DFT results

Compound & Space group & Case & Method & Remark & E_vac − E_VBM [eV] & observed \\
\hline
PbSnSeTe(11-20) slab & R3m & 4.4 Å thin film & DFT (PBEsol) & - & 4.67 & - \\
layered alpha-lithium aluminium oxide(11-20) slab & - & 8.5 Å thin film & DFT (PBE) & - & 5.87 & - \\
RuTe2 & Pa-3 & (001) surface, 6.4 Å film & DFT (PBEsol) & - & 4.80 & - \\
MgZnO2 & - & (110) film, about 8 Å thick ({100} on the underlying cubic axes), with Sn for the outermost Zn & HSE06@PBE & - & 5.67 & - \\
TiZr2S6 & - & nanosheet & WC & - & 6.09 & - \\
ordered CdS0.8Se0.2(11-20) slab & R3m & 8.3 Å thin film & AM05 & - & 5.80 & - \\
ordered GeS0.5Se0.5 & - & nanosheet, in-plane strain εxx = εyy = -1.2% & DFT (PBEsol) & - & 4.64 & - \\
Na4SSe & P4/mmm & (101) surface, 3.8 Å film & AM05 & - & 3.61 & - \\
SnSSe & P3m1 & nanosheet, 1-layer slab & PBE+D3(BJ) & doubtful & 6.31 & - \\
galena (lead monosulfide) & - & (001) face, 14.7 Å thin film & DFT (PBE) & - & 4.39 & PbS (Fm-3m): ionisation energy 5 eV (photoemission threshold) \\
ditantalum pentoxide(010) slab & Cmmm & 19.5 Å thin film & DFT (PBEsol) & - & 5.64 & - \\
ordered Rb0.5Na0.5F(110) slab & P4/mmm & 13.2 Å thin film & HSE06@PBE & - & 7.26 & - \\